* B diffusion into the Ru(10-10) surface, 1.4 B atoms/nm², from its most stable site up to 2.15 Å deep to that 2.15 to 4.3 Å deep: RPBE + harmonic transition-state theory on rescaled rev-vdW-DF2 geometries and vibrations (remark: not checked against measurements; a host atom moved far off its site) log10 of the rate constant in s⁻¹ (200 °C) -13.0, log10 of the rate constant in s⁻¹ (300 °C) -8.5, log10 of the rate constant in s⁻¹ (400 °C) -5.3
* hydrogenated a-SiC containing 42 atom % H (Si40C44H60 supercell), reaction Si-CH3 + H2S → Si-SH + CH4 of one molecule with one Si-CH3 bond, at one 1.87 Å bond picked for a low transition state, with the attacked Si bonded to 1 H and 3 C, and the leaving C to 3 H and 1 Si at angles of 107°, 112° and 114° to the bond: transition-state theory on r2SCAN+rVV10 (remark: not checked against measurements; the glass is a bond-switching model; may be several orders of magnitude too high; no tunnelling or back reaction) log10 of the rate constant in s⁻¹ (once the molecule is beside the bond, 25 °C) -18.6, log10 of the rate per bond in s⁻¹ (in equilibrium with the gas at 1 bar, 25 °C) -26.9
* subsurface N migration toward the (110) surface of W, the most weakly bound atom of an adsorbed layer of 10.5 N atoms/nm² (6 per cell), with the others left on the surface, from its most stable site up to 2.15 Å deep to that on the surface: BEEF-vdW + harmonic transition-state theory on rescaled rev-vdW-DF2 geometries and vibrations (remark: not checked against measurements; the saddle leads to a state with another adatom moved) log10 of the rate constant in s⁻¹ (200 °C) 0.6, log10 of the rate constant in s⁻¹ (300 °C) 2.8, log10 of the rate constant in s⁻¹ (400 °C) 4.3
* S diffusion into the Ti(0001) surface, 1.9 S atoms/nm², from its most stable site on the surface to that up to 2.15 Å deep: BEEF-vdW + harmonic transition-state theory on rescaled rev-vdW-DF2 geometries and vibrations (remark: not checked against measurements; magnetic, but relaxed without spin; a whole plane shifted sideways, so it may depend on the slab's size; rough, as the saddle is mainly a motion of other atoms) log10 of the rate constant in s⁻¹ (200 °C) -6.4, log10 of the rate constant in s⁻¹ (300 °C) -3.1, log10 of the rate constant in s⁻¹ (400 °C) -0.8
* outward N diffusion at the (0001) surface of ferromagnetic Co, the most weakly bound atom of an adsorbed layer of 4.2 N atoms/nm² (2 per cell), with the others left on the surface, from its most stable site up to 2.15 Å deep to that on the surface: BEEF-vdW + harmonic transition-state theory on rescaled rev-vdW-DF2 geometries and vibrations (remark: not checked against measurements; a lower route may have been missed) log10 of the rate constant in s⁻¹ (200 °C) 7.9, log10 of the rate constant in s⁻¹ (300 °C) 8.8, log10 of the rate constant in s⁻¹ (400 °C) 9.4
* subsurface F migration toward the (100) surface of Mo, 1.3 F atoms/nm², from its most stable site up to 2.15 Å deep to that on the surface: BEEF-vdW + harmonic transition-state theory on rescaled rev-vdW-DF2 geometries and vibrations (remark: not checked against measurements) log10 of the rate constant in s⁻¹ (200 °C) 9.4, log10 of the rate constant in s⁻¹ (300 °C) 9.9, log10 of the rate constant in s⁻¹ (400 °C) 10.2
* inward migration of F at the IrSi(011) surface with Si termination, axes b < a < c, the most weakly bound atom of an adsorbed layer of 5.1 F atoms/nm² (4 per cell), with the others left on the surface, from its most stable site up to 2.15 Å deep to that 2.15 to 4.3 Å deep: BEEF-vdW + harmonic transition-state theory on rescaled rev-vdW-DF2 geometries and vibrations (remark: not checked against measurements; a host atom moved far off its site; a whole plane shifted sideways, so it may depend on the slab's size) log10 of the rate constant in s⁻¹ (200 °C) -4.8, log10 of the rate constant in s⁻¹ (300 °C) -1.8, log10 of the rate constant in s⁻¹ (400 °C) 0.3
* H out-diffusion at Sc-terminated ScSi(010), axes c < a < b, the most weakly bound atom of an adsorbed layer of 10.3 H atoms/nm² (6 per cell), with the others left on the surface, from its most stable site 2.15 to 4.3 Å deep to that up to 2.15 Å deep, no tunneling: RPBE + harmonic transition-state theory on rescaled rev-vdW-DF2 geometries and vibrations (remark: not checked against measurements) log10 of the rate constant in s⁻¹ (200 °C) 4.0, log10 of the rate constant in s⁻¹ (300 °C) 5.6, log10 of the rate constant in s⁻¹ (400 °C) 6.7
* inward diffusive transport of O at the mixed Si–Ti termination of Ti5Si3(0001), the most weakly bound atom of an adsorbed layer of 4.2 O atoms/nm² (2 per cell), with the others left on the surface, from its most stable site on the surface to that up to 2.15 Å deep: RPBE + harmonic transition-state theory on rescaled rev-vdW-DF2 geometries and vibrations (remark: not checked against measurements; the saddle leads to a state with another adatom moved) log10 of the rate constant in s⁻¹ (200 °C) -0.1, log10 of the rate constant in s⁻¹ (300 °C) 2.2, log10 of the rate constant in s⁻¹ (400 °C) 3.7
* amorphous SiCN:H with a hydrogen content of 21 at.% (simulation cell Si46N32C26H28), reaction Si-N + H2 → Si-H + H-N of one molecule with one Si-N bond, at one 1.74 Å bond picked as typical, with the attacked Si bonded to 2 N and 2 C, and the leaving N to 3 Si at angles of 90° and 129° to the bond: transition-state theory on r2SCAN+rVV10 (remark: not checked against measurements; the glass is a bond-switching model; other bonds change too; this glass's gap and easiest reactions may be those of defects; may be several orders of magnitude too high; the highest of 2 saddles; the attacked bond doesn't fully break; no tunnelling or back reaction) log10 of the rate constant in s⁻¹ (once the molecule is beside the bond, 25 °C) -1.8, log10 of the rate per bond in s⁻¹ (in equilibrium with the gas at 1 bar, 25 °C) -36.5
* boron diffusion toward the stepped Rh(211) surface from below, 1.4 B atoms/nm², from its most stable site 2.15 to 4.3 Å deep to that up to 2.15 Å deep: rev-vdW-DF2 + harmonic transition-state theory (remark: not checked against measurements) log10 of the rate constant in s⁻¹ (200 °C) -6.6, log10 of the rate constant in s⁻¹ (300 °C) -3.2, log10 of the rate constant in s⁻¹ (400 °C) -0.7
* outward O diffusion step at the TiSi(210) surface terminated by Si and Ti, axes b < c < a, the most weakly bound atom of an adsorbed layer of 10.3 O atoms/nm² (10 per cell), with the others left on the surface, from its most stable site up to 2.15 Å deep to that on the surface: BEEF-vdW + harmonic transition-state theory on rescaled rev-vdW-DF2 geometries and vibrations (remark: not checked against measurements) log10 of the rate constant in s⁻¹ (200 °C) 3.5, log10 of the rate constant in s⁻¹ (300 °C) 5.2, log10 of the rate constant in s⁻¹ (400 °C) 6.4
* outward C diffusion at the (111) surface of ferromagnetic Ni, 2.1 C atoms/nm², from its most stable site up to 2.15 Å deep to that on the surface: rev-vdW-DF2 + harmonic transition-state theory (remark: this method missed its lab check) log10 of the rate constant in s⁻¹ (200 °C) -0.8, log10 of the rate constant in s⁻¹ (300 °C) 1.6, log10 of the rate constant in s⁻¹ (400 °C) 3.3
* inward diffusion of H at the Mo/Si-terminated tetragonal MoSi2(110) surface, 1.9 H atoms/nm², from its most stable site up to 2.15 Å deep to that 2.15 to 4.3 Å deep, no tunneling: r2SCAN+rVV10 + harmonic transition-state theory on rescaled rev-vdW-DF2 geometries and vibrations (remark: not checked against measurements) log10 of the rate constant in s⁻¹ (200 °C) 6.5, log10 of the rate constant in s⁻¹ (300 °C) 7.7, log10 of the rate constant in s⁻¹ (400 °C) 8.5
* non-crystalline Hf2Si2O5N2, reaction Si-O + NH3 → Si-NH2 + H-O of one molecule with one Si-O bond, at one 1.65 Å bond picked as typical, with the attacked Si bonded to 2 O and 2 N, and the leaving O to 1 Si and 2 Hf at angles of 85° and 133° to the bond: transition-state theory on r2SCAN+rVV10 (remark: not checked against measurements; a learned potential made the glass; other bonds change too; may be several orders of magnitude too high; the search is unsure in glasses with a metal; the highest of 2 saddles; includes the molecule's move from another atom, where it may react more easily; a higher saddle may lie on the way; no tunnelling or back reaction) log10 of the rate constant in s⁻¹ (once the molecule is beside the bond, 25 °C) -19.9
* non-crystalline CaMgSi2O6, reaction Ca-O + NH3 → Ca-NH2 + H-O of one molecule with one Ca-O bond, at one 2.31 Å bond picked for a low transition state and for a low product, with the attacked Ca bonded to 6 O, and the leaving O to 1 Si and 2 Ca at angles of 108° and 132° to the bond: transition-state theory on r2SCAN+rVV10 (remark: not checked against measurements; a learned potential made the glass; other bonds change too; may be several orders of magnitude too high; the search is unsure in glasses with a metal; includes the molecule's move from another atom, where it may react more easily; the attacked bond doesn't fully break; no tunnelling or back reaction) log10 of the rate constant in s⁻¹ (once the molecule is beside the bond, 25 °C) -3.9